Ag$_2$SnSiTe$_4$ (Fmm2, no. 42), neutral v$_{\mathrm{Te}}$ (site 1 of 2), 32 atoms per supercell / PBEsol / density of states N(E) averaged over approximately E$_F$ ± 0.4 eV: 0.085 states/eV per atom
niobium tungsten molybdenum selenide NbWMoSe$_6$ (Cm, no. 8), two-dimensional (2D) nanosheet, 1 monolayer / HSE06+D3(BJ) / work function: 5.5 eV